Computed values

Task: estimate the PBEsol result for Li-site Zn in rhombohedral NaLiNb2O6 [No. 146] (site fraction 1/4).
Answer: lattice parameter a 5.336 Å, lattice constant c 13.77 Å, doped-site bond distance d_avg, averaged over the 6 nearest neighbours 2.194 Å and volumetric strain based on volume per atom -0.395 %